| Crystal | Case | Method | Remark | Binding energy (positive if bound) relative to 2 separate atoms of interstitial H 5.5 Å into the amorphous InGa3Zn2O8 (Fermi level at the CBM of amorphous InGa3Zn2O8) [eV] |
|---|---|---|---|---|
| complex of one oxygen vacancy and 2 hydrogen atoms near the a-Al₂O₃/a-InGa₃Zn₂O₈ interface | 1.1 Å deep in a-InGa₃Zn₂O₈, measured from interface 1 | DFT (r2SCAN) | one site in one model; a lower structure may be missing; includes a wider rearrangement of the stack; not checked against measurements | -0.88 |